DFT results

| Compound | Case | Theory | Remark | Result |
|---|---|---|---|---|
| single H-for-Al substitution 4.2 Å under the mixed Al–Ru termination of RuAl(110) | side-of-vacancy site for H, vacancy formation energy included | BEEF-vdW on rescaled rev-vdW-DF2 geometries | the same calculation in rev-vdW-DF2 missed its lab check on pure metals | substitution energy of H for Al, H from gaseous ½ H2, Al returned to solid Al 4.06 eV |
| Nb on Ti's site in amorphous Ti47N33O20 | mean over sites | RPBE on r²SCAN geometries | not checked against measurements; a learned potential made the glass | site-substitution energy against elemental bulk Nb and Ti 1.14 eV |
| Rh at one Ti site 4.2 Å deep in the TiN(100) slab | - | r²SCAN+rVV10 on rescaled rev-vdW-DF2 geometries | the same calculation in rev-vdW-DF2 missed its lab check on pure metals | substitutional energy of Rh at the Ti site (μ_Rh and μ_Ti from the pure solids) 5.82 eV |
| Ir_Si in TaSi2(10-12) (Si termination, depth 4.2 Å) | - | r²SCAN+rVV10 on rescaled rev-vdW-DF2 geometries | the same calculation in rev-vdW-DF2 missed its lab check on pure metals | substitutional energy of Ir at the Si site (μ_Ir and μ_Si from the pure solids) 1.34 eV |
| Ga substituted at the Ni position in non-crystalline Ni55W45 | avg. over sites | r2SCAN | not checked against measurements; a learned potential made the glass | site-substitution energy against elemental bulk Ga and Ni -0.35 eV |
| single Ag-for-Si substitution 2.3 Å deep in the Mo/Si-terminated (110) slab of tetragonal MoSi2 | - | RPBE on rescaled rev-vdW-DF2 geometries | the same calculation in rev-vdW-DF2 missed its lab check on pure metals | substitutional energy of Ag at the Si site (μ_Ag and μ_Si from the pure solids) 3.15 eV |
| Pd substituting for one Si atom in the top layer of the Co/Si-terminated CoSi(100) surface | - | BEEF-vdW on rescaled rev-vdW-DF2 geometries | the same calculation in rev-vdW-DF2 missed its lab check on pure metals; the clean slab may be magnetic | substitutional energy of Pd at the Si site (μ_Pd and μ_Si from the pure solids) 1.34 eV |
| one Zn dopant at a first-layer Ti lattice site of the Ti(0001) slab | - | rev-vdW-DF2 | this method missed its lab check on pure metals; magnetic, but relaxed without spin | substitutional energy of Zn at the Ti site (μ_Zn and μ_Ti from the pure solids) -0.88 eV; segregation energy E_seg with respect to the same type of site at a depth of 4.5 Å (negative if this site is favoured) -0.47 eV |
| Ag on Ru's site in amorphous Ru50Ti50 | mean over sites | PBEsol on r²SCAN geometries | not checked against measurements; a learned potential made the glass | site-substitution energy against elemental bulk Ag and Ru 1.01 eV |
| Si-terminated Mo3Si(110) with one Mo atom 2.4 Å below the surface replaced by Rh | - | RPBE on rescaled rev-vdW-DF2 geometries | the same calculation in rev-vdW-DF2 missed its lab check on pure metals | substitutional energy of Rh at the Mo site (μ_Rh and μ_Mo from the pure solids) 0.29 eV; segregation energy E_seg with respect to the same type of site at a depth of 4.1 Å (negative if this site is favoured) -0.27 eV |
| Si-terminated ZrSi2(021) with one Zr atom 1.1 Å below the surface replaced by Pd | axes labelled so that c < a < b | r²SCAN+rVV10 on rescaled rev-vdW-DF2 geometries | the same calculation in rev-vdW-DF2 missed its lab check on pure metals | substitutional energy of Pd at the Zr site (μ_Pd and μ_Zr from the pure solids) 1.91 eV; segregation energy E_seg with respect to the same type of site at a depth of 4.6 Å (negative if this site is favoured) -1.24 eV |
| In on Pd's site in amorphous Pd80Si20 | mean over sites | PBEsol on r²SCAN geometries | not checked against measurements; a learned potential made the glass | site-substitution energy against elemental bulk In and Pd -0.18 eV |
| substitutional S replacing one N atom at a depth of 2.4 Å beneath the N-terminated ε-TaN(10-11) surface | - | r²SCAN+rVV10 on rescaled rev-vdW-DF2 geometries | the same calculation in rev-vdW-DF2 missed its lab check on pure metals | substitution energy (S taken from gaseous H2S minus H2, N returned to gaseous NH3 minus 3/2 H2) 2.72 eV; segregation energy E_seg with respect to the same type of site at a depth of 4.8 Å (negative if this site is favoured) -0.18 eV |
| Mg in place of one Rh atom 2.2 Å below the stepped Rh(211) surface | - | rev-vdW-DF2 | this method missed its lab check on pure metals | substitutional energy of Mg at the Rh site (μ_Mg and μ_Rh from the pure solids) -1.03 eV; segregation energy E_seg with respect to the same type of site at a depth of 4.5 Å (negative if this site is favoured) -0.44 eV |
| single Sb-for-Co substitution 3.8 Å under the mixed Co–Si termination of CoSi2(110) | - | r²SCAN+rVV10 on rescaled rev-vdW-DF2 geometries | the same calculation in rev-vdW-DF2 missed its lab check on pure metals | substitution energy ΔE_sub (Sb source: SbH3 gas minus 3/2 H2, Co sink: bulk ferromagnetic Co) 2.52 eV |
| Ag substituted for one Si atom 0.3 Å below the Si-terminated C49-TiSi2(021) surface | a<c<b cell choice | BEEF-vdW on rescaled rev-vdW-DF2 geometries | the same calculation in rev-vdW-DF2 missed its lab check on pure metals; the real surface would probably be partly covered by its own adatoms | substitutional energy of Ag at the Si site (μ_Ag and μ_Si from the pure solids) 0.35 eV; segregation energy E_seg with respect to the same type of site at a depth of 5.1 Å (negative if this site is favoured) -1.18 eV |